{"compound": "β-FeB", "space_group": "Pnma", "system": "+2.25% uniaxial strain along [010], other dimensions held", "lab value": "unstrained FeB (Pnma): saturation moment per atom 0.56 μB (extrapolated to 0 K)", "method": "DFT-PBE", "magnetic moment [μB per atom]": 0.6}
{"compound": "K2MnCoF6", "space_group": "P4/mmm", "method": "DFT (LDA)", "remark": "not the ground state", "magnetic moment [μB per atom]": 0.8}
{"compound": "ReVO₃F₂", "space_group": "Cmcm", "method": "PBE+U", "magnetic moment [μB per atom]": 0.3}
{"compound": "MnCs₂S₂", "space_group": "Ibam", "system": "+1.5% uniaxial strain along [001], other dimensions held", "method": "DFT-PBEsol", "magnetic moment [μB per atom]": 1.0}
{"compound": "CuMg₂CdO₄", "space_group": "Pm", "method": "DFT-r2SCAN", "magnetic moment [μB per atom]": 0.1}
{"compound": "Ni₃PtFe₄", "space_group": "Cmmm", "system": "+2% uniaxial strain along [010], other dimensions held", "method": "DFT-PBE", "magnetic moment [μB per atom]": 1.6}
{"compound": "Cr3Si-type CoV₃", "system": "on the lattice of V3Rh", "method": "DFT (LDA)", "magnetic moment [μB per atom]": 0.0}
{"compound": "Cu₂RuNiCo₄", "space_group": "P2/m", "method": "DFT (LDA)", "magnetic moment [μB per atom]": 0.7}
{"compound": "MnCdCl₄", "system": "2D sheet", "method": "DFT-PBE", "magnetic moment [μB per atom]": 0.8}
{"compound": "VCrSe₂Te₂", "space_group": "P6̄m2", "method": "DFT-PBE", "magnetic moment [μB per atom]": 0.4}
{"compound": "Ni", "space_group": "Fm-3m", "lab value": "saturation moment per atom 0.604 μB (fcc, 0 K)", "method": "DFT-PBEsol", "magnetic moment [μB per atom]": 0.6}
{"compound": "Mo₃VCs₂O₁₂", "space_group": "C2", "method": "DFT-r2SCAN", "magnetic moment [μB per atom]": 0.1}
{"compound": "Cr₃NaO₂F₆", "space_group": "P2₁/c", "method": "PBE+U", "magnetic moment [μB per atom]": 0.2}
{"compound": "MnLiNaO₃", "space_group": "Fdd2", "method": "DFT-r2SCAN", "magnetic moment [μB per atom]": 0.5}
{"compound": "AlMn", "space_group": "Pm3̄m", "system": "on the lattice of MnPt", "method": "r2SCAN+rVV10", "magnetic moment [μB per atom]": 1.7}
{"compound": "Co₃NiPt", "space_group": "P3m1", "system": "on the lattice of PtNiAl3", "method": "DFT-PBEsol", "magnetic moment [μB per atom]": 1.3}
{"compound": "RuHfSr₂O₆", "space_group": "C2/m", "system": "+4.5% biaxial strain in the (001) plane", "method": "DFT-PBEsol", "magnetic moment [μB per atom]": 0.2}
{"compound": "galaxite (Al₂MnO₄)", "system": "-1.6% biaxial strain in the (001) plane", "method": "DFT-PBEsol", "magnetic moment [μB per atom]": 0.0}
{"compound": "Cr₃Hf₂CN₄", "space_group": "R3̄m", "system": "on the lattice of Hf2Ti3CN4", "method": "DFT (LDA)", "magnetic moment [μB per atom]": 0.8}
{"compound": "MnTiSr₂O₆", "space_group": "P4/mmm", "system": "+1.6% biaxial strain in the (001) plane", "method": "DFT-PBEsol", "remark": "not the ground state", "magnetic moment [μB per atom]": 0.3}
{"compound": "CuNiCo", "space_group": "P3m1", "system": "-2.4% uniaxial strain along [11-20]", "method": "DFT-PBE", "magnetic moment [μB per atom]": 0.7}
{"compound": "K2ReI6", "space_group": "Fm-3m", "method": "DFT-PBEsol", "remark": "not the ground state", "magnetic moment [μB per atom]": 0.3}
{"compound": "MnMgGeO₅", "space_group": "C2/c", "method": "DFT-r2SCAN", "magnetic moment [μB per atom]": 0.4}
{"compound": "Cu₃Mn", "space_group": "Pm3̄m", "method": "DFT (LDA)", "remark": "not the ground state", "magnetic moment [μB per atom]": 0.9}